First-principles data

CoFe2 (P-6m2, #187), (11-20) face, 4.9 Å film
functional: PBEsol
remark: doubtful
work function φ: 4.31 eV

NiHfGe (P6_3mc, #186), (11-20) face, 8.1 Å film
functional: TM
work function φ: 4.34 eV

Ni2CaP4 (Fddd, #70), (100) face, 5.1 Å film
functional: HSE06
work function φ: 4.39 eV

Cu5Ta (P4/mmm, #123), (101) face, 7.8 Å film
functional: PBEsol
work function φ: 4.60 eV

V2Ti3C5 (C2/m, #12), (010) face, 6.3 Å film
functional: r²SCAN+rVV10
work function φ: 4.10 eV

GaZnMn2 (Fm-3m, #225), (110) face, 4.1 Å film
functional: r2SCAN
work function φ: 4.24 eV

CaAuZn2, (010) film, about 10 Å thick (on the ordered crystal's own axes), with Mg for the outermost Ca
functional: BEEF-vdW
work function φ: 3.92 eV

AlPt7Ge2 (I4/mmm, #139), (100) face, 6.0 Å film
functional: PBEsol
work function φ: 5.09 eV

Li2NbF6 (P-31m), (11-20) surface, 9.9 Å film
functional: r²SCAN+rVV10
work function φ: 4.41 eV

AlGa2Rh4Y (R-3m, #166), (10-10) face, 5.0 Å film
functional: HSE12s
work function φ: 3.88 eV

In2PdLa (Cmcm, #63), (001) face, 11.2 Å film
functional: r²SCAN+D3(BJ)+SOC
work function φ: 3.89 eV

InPd2Y2 (P4/mbm, #127), (100) face, 15.3 Å film
functional: r²SCAN+SOC
work function φ: 3.23 eV

CrU2N3 (Immm, #71), (010) face, 5.5 Å film
functional: PBEsol
remark: doubtful
work function φ: 2.74 eV

MoWTaSi6 (I4mm, #107), (110) face, 6.8 Å film
functional: HSE06
work function φ: 4.19 eV

ZnNiPtHf (I-4m2, #119), (100) face, 7.9 Å film
functional: HSEsol
work function φ: 4.38 eV

NiSi (Pmmn, #59), (100) face, 7.4 Å film
functional: PBEsol
work function φ: 4.95 eV
experimental value: NiSi (Pnma): work function 4.82 eV

BaIrO3 (P63mc), (10-10) surface, 9.9 Å film
functional: optB88-vdW
work function φ: 2.64 eV

MnBa3Sb2O6 (P-3m1, #164), (10-10) face, 15.0 Å film
functional: PBEsol
work function φ: 2.98 eV

Sc3Zn4Si2 (P-62m), (10-10) surface, 16.7 Å film
functional: r²SCAN+D3(BJ)-ATM
work function φ: 3.38 eV

PtIr (P4/nmm, #129), (100) face, 9.6 Å film
functional: vdW-DF
work function φ: 4.95 eV

Mo3WTa2N4 (P4mm, #99), (110) face, 4.2 Å film
functional: BEEF-vdW
work function φ: 3.85 eV

Ni4Pt3 (Immm, #71), (010) face, 8.9 Å film
functional: PBEsol
work function φ: 5.27 eV

InTi3, slab model of the (001) surface, about 10 Å thick ({10-10} on the underlying hexagonal axes)
functional: MS1
work function φ: 4.07 eV

Au4MnY, slab model of the (110) surface, about 8 Å thick
functional: r2SCAN
work function φ: 4.08 eV

AlCu2Ni (R3m, #160), (11-20) face, 3.9 Å film
functional: PBEsol
work function φ: 4.51 eV

Ni2TiSi6 (P-3m1, #164), (10-10) face, 12.8 Å film
functional: vdW-DF
work function φ: 4.71 eV

GaNi2Hf2 (P4/mbm, #127), (101) face, 11.8 Å film
functional: PBEsol
work function φ: 3.67 eV

NiSn2F6, Ga_Ni in a sheet, 1 in 4
functional: LDA+U
work function φ: 4.48 eV

InGaTe (P3m1), (11-20) surface, 6.2 Å film
functional: TM
work function φ: 3.75 eV

AlZnCa, slab model of the (100) surface, about 9 Å thick (on the ordered crystal's own axes), with In for the outermost Al
functional: PBEsol
work function φ: 3.76 eV

Ir (R-3m, #166), (10-11) face, 11.7 Å film
functional: LDA
work function φ: 5.80 eV
experimental value: Ir (phase not stated): work function 5.4 eV (value at 0 K, vacuum thermionic emission)

CuYBC (P4/nmm, #129), (100) face, 8.9 Å film
functional: HISS
work function φ: 3.63 eV